With DFT-r2SCAN, we obtain for monoclinic CsLa(CO<sub>3</sub>)<sub>2</sub> in No. 15 a slope of E<sub>g</sub> versus pressure of 70.7 meV/GPa, a computed band-gap deformation potential dE_g/d ln V of -3.26 eV, a computed direct-gap volume deformation potential a<sub>V</sub> of -3.26 eV and a bulk modulus B of 46.2 GPa. With r2SCAN+U, we obtain for Ca2MnSbO6 in P21/m a slope of E<sub>g</sub> versus pressure of -20.9 meV/GPa, a computed band-gap deformation potential dE_g/d ln V of 3.11 eV, a computed direct-gap volume deformation potential a<sub>V</sub> of 3.00 eV, a d ln M/d ln V of 0.24 and a bulk modulus B of 148 GPa. With r2SCAN+rVV10, we obtain for triclinic Co(C<sub>2</sub>H<sub>8</sub>N<sub>2</sub>)(C<sub>2</sub>O<sub>4</sub>) in No. 2 a slope of E<sub>g</sub> versus pressure of -18.9 meV/GPa, a computed band-gap deformation potential dE_g/d ln V of 0.51 eV, a computed direct-gap volume deformation potential a<sub>V</sub> of 0.49 eV, a d ln M/d ln V of -0.01 and a bulk modulus B of 27.1 GPa. With r2SCAN+U+rVV10, we obtain for CsTlMn2Cl6 in C2/c a slope of E<sub>g</sub> versus pressure of -13.0 meV/GPa, a computed band-gap deformation potential dE_g/d ln V of 0.12 eV, a computed direct-gap volume deformation potential a<sub>V</sub> of 0.12 eV, a d ln M/d ln V of 0.01 and a bulk modulus B of 9.6 GPa. Calculations on orthorhombic Ca<sub>3</sub>CrN<sub>4</sub> in No. 62 with DFT-r2SCAN yield a slope of E<sub>g</sub> versus pressure of 4.9 meV/GPa, a computed band-gap deformation potential dE_g/d ln V of -0.49 eV, a computed direct-gap volume deformation potential a<sub>V</sub> of -0.49 eV and a bulk modulus B of 100 GPa. With DFT-r2SCAN, we obtain for monoclinic K<sub>2</sub>BeO<sub>2</sub> in No. 14 a slope of E<sub>g</sub> versus pressure of 154 meV/GPa, a computed band-gap deformation potential dE_g/d ln V of -5.93 eV, a computed direct-gap volume deformation potential a<sub>V</sub> of -6.04 eV and a bulk modulus B of 38.4 GPa. Calculations on rhombohedral SrPdF<sub>6</sub> in No. 148 with DFT-r2SCAN yield a slope of E<sub>g</sub> versus pressure of -20.0 meV/GPa, a computed band-gap deformation potential dE_g/d ln V of 0.39 eV, a computed direct-gap volume deformation potential a<sub>V</sub> of 0.00 eV and a bulk modulus B of 19.4 GPa. With r2SCAN+rVV10, we obtain for Ba3SnP3 in P21/c a slope of E<sub>g</sub> versus pressure of -15.6 meV/GPa, a computed band-gap deformation potential dE_g/d ln V of 0.65 eV, a computed direct-gap volume deformation potential a<sub>V</sub> of 0.46 eV and a bulk modulus B of 41.3 GPa. Calculations on tetragonal Ba(O<sub>2</sub>)<sub>5</sub> in No. 123 with r2SCAN+rVV10 yield a slope of E<sub>g</sub> versus pressure of -54.6 meV/GPa, a computed band-gap deformation potential dE_g/d ln V of 0.56 eV, a computed direct-gap volume deformation potential a<sub>V</sub> of 0.56 eV, a d ln M/d ln V of 0.02 and a bulk modulus B of 10.3 GPa. Calculations on Na(H2SO4)3(HSO4) in P1 with r2SCAN+rVV10 yield a slope of E<sub>g</sub> versus pressure of 155 meV/GPa, a computed band-gap deformation potential dE_g/d ln V of -3.02 eV, a computed direct-gap volume deformation potential a<sub>V</sub> of -3.08 eV and a bulk modulus B of 19.5 GPa. Calculations on C16H12N2O4PbS in P-1 with r2SCAN+rVV10 yield a slope of E<sub>g</sub> versus pressure of -78.7 meV/GPa, a computed band-gap deformation potential dE_g/d ln V of 1.39 eV, a computed direct-gap volume deformation potential a<sub>V</sub> of 1.01 eV and a bulk modulus B of 17.6 GPa. Calculations on monoclinic BaCu<sub>2</sub>F<sub>8</sub> in No. 5 with DFT-r2SCAN yield a slope of E<sub>g</sub> versus pressure of -125 meV/GPa, a computed band-gap deformation potential dE_g/d ln V of 3.64 eV, a computed direct-gap volume deformation potential a<sub>V</sub> of 3.47 eV and a bulk modulus B of 29.2 GPa. Calculations on orthorhombic Ag<sub>3</sub>VO<sub>4</sub> in No. 31 with DFT-r2SCAN yield a slope of E<sub>g</sub> versus pressure of 16.2 meV/GPa, a computed band-gap deformation potential dE_g/d ln V of -1.06 eV, a computed direct-gap volume deformation potential a<sub>V</sub> of -1.33 eV and a bulk modulus B of 65.4 GPa. Calculations on rhombohedral CsTlBr<sub>3</sub> in No. 148 with r2SCAN+rVV10 yield a slope of E<sub>g</sub> versus pressure of -114 meV/GPa, a computed band-gap deformation potential dE_g/d ln V of 2.10 eV, a computed direct-gap volume deformation potential a<sub>V</sub> of 1.97 eV and a bulk modulus B of 18.5 GPa. With DFT-r2SCAN, we obtain for Cs4Mg3F10 in Cmce a slope of E<sub>g</sub> versus pressure of 144 meV/GPa, a computed band-gap deformation potential dE_g/d ln V of -5.68 eV, a computed direct-gap volume deformation potential a<sub>V</sub> of -5.82 eV and a bulk modulus B of 39.6 GPa. With DFT-r2SCAN, we obtain for KPrP4O12 in P21 (remark: 4f levels left out) a slope of E<sub>g</sub> versus pressure of 70.5 meV/GPa, a computed band-gap deformation potential dE_g/d ln V of -3.24 eV, a computed direct-gap volume deformation potential a<sub>V</sub> of -3.01 eV and a bulk modulus B of 46.0 GPa. Calculations on FeGa(BO3)2 in R-3 with r2SCAN+U yield a slope of E<sub>g</sub> versus pressure of 13.6 meV/GPa, a computed band-gap deformation potential dE_g/d ln V of -2.70 eV, a computed direct-gap volume deformation potential a<sub>V</sub> of -2.54 eV, a d ln M/d ln V of 0.01 and a bulk modulus B of 199 GPa. With r2SCAN+rVV10, we obtain for trigonal GaAlTeS in No. 156 a slope of E<sub>g</sub> versus pressure of -123 meV/GPa, a computed band-gap deformation potential dE_g/d ln V of 2.91 eV, a computed direct-gap volume deformation potential a<sub>V</sub> of -0.14 eV and a bulk modulus B of 23.6 GPa. Calculations on cubic KI in No. 225 with r2SCAN+rVV10 yield a slope of E<sub>g</sub> versus pressure of 193 meV/GPa, a computed band-gap deformation potential dE_g/d ln V of -2.71 eV, a computed direct-gap volume deformation potential a<sub>V</sub> of -2.71 eV and a bulk modulus B of 14.0 GPa. As measured, it has a pressure slope of the gap of 171 meV/GPa (NaCl structure, from shift of lowest exciton absorption peak, up to 3 kbar, UV absorption under pressure) and a bulk modulus of 11.7 GPa (NaCl structure, 298 K, adiabatic). Calculations on monoclinic AgHfGe<sub>2</sub>O<sub>7</sub> in No. 5 with DFT-r2SCAN yield a slope of E<sub>g</sub> versus pressure of 8.1 meV/GPa, a computed band-gap deformation potential dE_g/d ln V of -1.14 eV, a computed direct-gap volume deformation potential a<sub>V</sub> of -1.61 eV, a d ln M/d ln V of -0.06 and a bulk modulus B of 142 GPa. With DFT-r2SCAN, we obtain for triclinic RhSi<sub>3</sub>P<sub>2</sub> in No. 1 a slope of E<sub>g</sub> versus pressure of 15.3 meV/GPa, a computed band-gap deformation potential dE_g/d ln V of -1.93 eV, a computed direct-gap volume deformation potential a<sub>V</sub> of -2.20 eV and a bulk modulus B of 126 GPa. Calculations on Ce(IO3)4 in P42/n with r2SCAN+rVV10 yield a slope of E<sub>g</sub> versus pressure of 28.2 meV/GPa, a computed band-gap deformation potential dE_g/d ln V of -0.94 eV, a computed direct-gap volume deformation potential a<sub>V</sub> of -0.94 eV and a bulk modulus B of 33.3 GPa. Calculations on triclinic Ag<sub>6</sub>Mo<sub>10</sub>O<sub>33</sub> in No. 2 with DFT-r2SCAN yield a slope of E<sub>g</sub> versus pressure of -66.9 meV/GPa, a computed band-gap deformation potential dE_g/d ln V of 3.92 eV, a computed direct-gap volume deformation potential a<sub>V</sub> of 3.15 eV and a bulk modulus B of 58.6 GPa. With DFT-r2SCAN, we obtain for luzonite Ga<sub>0.75</sub>Al<sub>0.25</sub>As in No. 215 a slope of E<sub>g</sub> versus pressure of 101 meV/GPa, a computed band-gap deformation potential dE_g/d ln V of -7.41 eV, a computed direct-gap volume deformation potential a<sub>V</sub> of -7.41 eV and a bulk modulus B of 73.2 GPa. In experiments on Ga0.75Al0.25As (alloy, F-43m), the pressure slope of the gap is 122 meV/GPa (linear coefficient of quadratic fit, photoluminescence). With r2SCAN+U, we obtain for betaII-Li<sub>2</sub>FeSiO<sub>4</sub> a slope of E<sub>g</sub> versus pressure of 23.8 meV/GPa, a computed band-gap deformation potential dE_g/d ln V of -2.22 eV, a computed direct-gap volume deformation potential a<sub>V</sub> of -2.22 eV, a d ln M/d ln V of 0.03 and a bulk modulus B of 93.5 GPa. Calculations on tetragonal ZnAlBS<sub>4</sub> in No. 82 with DFT-r2SCAN yield a slope of E<sub>g</sub> versus pressure of -22.7 meV/GPa, a computed band-gap deformation potential dE_g/d ln V of 1.55 eV, a computed direct-gap volume deformation potential a<sub>V</sub> of 1.86 eV and a bulk modulus B of 68.2 GPa. Calculations on MgAl10O16 in R3m with DFT-r2SCAN yield a slope of E<sub>g</sub> versus pressure of 45.2 meV/GPa, a computed band-gap deformation potential dE_g/d ln V of -9.39 eV and a bulk modulus B of 208 GPa. With r2SCAN+rVV10, we obtain for rhombohedral Cs<sub>4</sub>HgSb<sub>2</sub> in No. 166 a slope of E<sub>g</sub> versus pressure of 152 meV/GPa, a computed band-gap deformation potential dE_g/d ln V of -1.80 eV, a computed direct-gap volume deformation potential a<sub>V</sub> of -2.46 eV and a bulk modulus B of 11.8 GPa. Calculations on CuSeO3 in C2/m with r2SCAN+rVV10 yield a slope of E<sub>g</sub> versus pressure of -7.1 meV/GPa, a computed band-gap deformation potential dE_g/d ln V of 0.21 eV, a computed direct-gap volume deformation potential a<sub>V</sub> of 0.43 eV, a d ln M/d ln V of 0.09 and a bulk modulus B of 29.0 GPa. With r2SCAN+U, we obtain for monoclinic NaBa<sub>2</sub>Ni<sub>3</sub>O<sub>6</sub> in No. 12 a slope of E<sub>g</sub> versus pressure of -10.4 meV/GPa, a computed band-gap deformation potential dE_g/d ln V of 0.90 eV, a computed direct-gap volume deformation potential a<sub>V</sub> of 0.89 eV, a d ln M/d ln V of 0.40 and a bulk modulus B of 86.6 GPa. Calculations on orthorhombic KTlCdGeTe<sub>4</sub> in No. 23 with r2SCAN+rVV10 yield a slope of E<sub>g</sub> versus pressure of -57.6 meV/GPa, a computed band-gap deformation potential dE_g/d ln V of 1.41 eV, a computed direct-gap volume deformation potential a<sub>V</sub> of 1.49 eV and a bulk modulus B of 24.5 GPa. Calculations on monoclinic BaAgInTe<sub>3</sub> in No. 11 with r2SCAN+rVV10 yield a slope of E<sub>g</sub> versus pressure of -5.6 meV/GPa, a computed band-gap deformation potential dE_g/d ln V of 0.19 eV and a bulk modulus B of 33.7 GPa.